DFT results

Compound, Space group, Case, Functional, Result
ordered Hf0.5Zr0.5O2, Pc, "nitrogen substituting for oxygen next to scandium substituting for hafnium (N_O–Sc_Hf), orthorhombic (polar), (001) planes occupied alternately by Hf and Zr, defect charge +1, O site with CN = 3, C1 local symmetry", RPBE at r2SCAN's lattice, length of the defect's N-O bond 1.404 Å
corundum (Al2O3), -, "magnesium substituting for aluminum next to nitrogen substituting for oxygen (Mg_Al–N_O), C1 geometry, q = +1", HSE06 at r2SCAN's lattice, length of the defect's N-O bond 1.415 Å; mean separation of the defect's magnesium atom from 2 neighbouring oxygen atoms 1.886 Å